* orthorhombic B₄Ni₇Pt (space group Cmm2): DFT (PBEsol) average volume per atom 9.0 Å³/atom
* cubic AgBN₄Si₄ (space group P4̄3m): r2SCAN meta-GGA directionally averaged hole effective mass (harmonic mean) 1.181 m₀
* tetragonal BaCaLa₂S₅ (space group I4/mcm): PET-OMat-S (machine-learned potential) wavenumber of the lowest-lying optical phonon at the Brillouin zone centre (negative if imaginary) -40.43 1/cm
* K4Ca4AsP3 (space group P-1): PBEsol+D3 calculated band-gap energy 1.54 eV
* trigonal AuCuPd₂Sn₄ (space group P3̄m1): PET-OMat-S (machine-learned potential) (remark: without LO-TO splitting) highest phonon wavenumber at q = 0 (without LO–TO splitting) 209 1/cm
* MnPt4Zn (space group P4/mmm): rev-vdW-DF2 (remark: not the ground state) density of states N(E) averaged over approximately EF ± 0.2 eV 0.771 states/eV per atom, spin polarization P close to the Fermi level 35.60 %, largest on-site spin moment 3.452 Bohr magnetons
* monoclinic C₈H₂Cl₄O₄ (space group C2/m), under 1.5 GPa: r2SCAN+D3(BJ) (remark: doubtful) CBM effective mass 2.16 m₀
* orthorhombic Au₉CuZn₂ (space group Cmmm): HSE06 hybrid DFT (remark: doubtful: it includes the strain energy of another functional's geometry) formation energy per atom -0.11 eV/atom
* trigonal C₅Nb₂Si₂Zr (space group P3m1): DFT (PBEsol) formation energy per atom 0.08 eV/atom
* trigonal ordered Cd₀.₁₂₅Mg₀.₈₇₅S₀.₇₅Se₀.₂₅ (space group P3m1): MACE-MPA-0 (machine-learned potential) GH 17.80 GPa, E_Hill 47.91 GPa, elastic stiffness coefficient c11 78.51 GPa, elastic stiffness coefficient c12 44.60 GPa, elastic stiffness coefficient c13 34.62 GPa, elastic stiffness coefficient c33 82.84 GPa
* tetragonal ordered Mn₂CoSn₀.₅Si₀.₅ (space group P4̄m2): DFT (PBEsol) (remark: doubtful) density 8.528 g/cm^3, nearest-neighbor distance averaged over all atoms 2.442 Å, lattice parameter a 4.010 Å, lattice constant c 5.864 Å, ⟨dNN⟩ (Sn site, 8-fold coordination) 2.566 Å
* orthorhombic Co₃Pt₂Rh (space group Pmm2): DFT-LDA (remark: doubtful: it includes the strain energy of another functional's geometry) formation energy per atom 0.07 eV/atom
* trigonal S₄Te₂VW₂ (space group P3m1): r2SCAN+D3(BJ) density of states N(E) averaged over approximately EF ± 0.2 eV 0.169 states/eV per atom, spin polarization P close to the Fermi level -77.38 %, largest on-site spin moment 0.813 Bohr magnetons
* trigonal Pd₂ScTe₃ (space group P3̄m1): HSE06 hybrid DFT calculated band-gap energy 0.00 eV
* K2Li2MoO4 (space group C2/m): HSE06 hybrid DFT magnetization M 0.22 μB/atom
* Sc2Pt6B (space group Fm-3m): r2SCAN meta-GGA formation energy per atom -1.02 eV/atom